Simulation summary

cubic ZnS (110)/Cu₂O (110) junction / r2SCAN+rVV10 / separation work: 0.883 J m-2 / shortest nearest-neighbor distance across the interface: 2.02 Å / interface dipole potential: 0.250 eV
P63/mmc Ti(0001) on C2/m TaAs2(10-1) / r2SCAN+rVV10 / separation work: 3.86 J m-2 / shortest nearest-neighbor distance across the interface: 2.46 Å / contact potential difference (CPD): -0.352 eV
C-terminated ζ-Fe2N-type W₂C (110)/Cu₃Au (111) interface / r2SCAN+rVV10 / ideal work of separation (W_sep): 2.52 J m-2 / work of adhesion (capped at twice the metal surface energy): 2.52 J m-2 / Young's contact angle: 56.8 degrees / equilibrium interfacial distance d0: 1.83 Å
In (101)/rhombohedral GeTe (112̄0) junction / r2SCAN+rVV10 (remark: this method failed a lab check: work of separation) / separation work: 0.666 J m-2
R-3m As(0001) on Pm-3m LuMg(110) / r2SCAN+rVV10 / separation work: 1.94 J m-2 / shortest nearest-neighbor distance across the interface: 2.51 Å / contact potential difference (CPD): 0.419 eV
Co₂MnAl (100)/NbPd₃ (001) junction / r2SCAN+rVV10 / separation work: 5.89 J m-2 / shortest nearest-neighbor distance across the interface: 2.56 Å / contact potential difference (CPD): -0.447 eV
Si (100)/LiB₃O₅ (210) junction, lattice match 2 / r2SCAN+rVV10 / separation work: 0.935 J m-2 / shortest nearest-neighbor distance across the interface: 1.76 Å / interface dipole potential: 0.441 eV
Fm-3m Pt(100) on Pa-3 SrN2O6(100) / r2SCAN+rVV10 (remark: this method failed a lab check: work of separation) / separation work: 0.454 J m-2
SrF₂ (111)/KErS₂ (0001) junction / r2SCAN+rVV10 / separation work: 0.259 J m-2 / shortest nearest-neighbor distance across the interface: 2.78 Å / interface dipole potential: 0.961 eV
CdTe (111)B/BaSiO₃ (001) junction / r2SCAN+rVV10 / separation work: 0.568 J m-2 / shortest nearest-neighbor distance across the interface: 2.13 Å / interface dipole potential: 1.37 eV
PbS (111)/PbF₂ (111) junction / r2SCAN+rVV10 / separation work: 0.332 J m-2 / shortest nearest-neighbor distance across the interface: 3.05 Å / interface dipole potential: 0.0156 eV
Rb₂HgO₂ (001)/cubic CuI (110) junction / r2SCAN+rVV10 / separation work: 0.195 J m-2 / shortest nearest-neighbor distance across the interface: 3.10 Å / interface dipole potential: -0.562 eV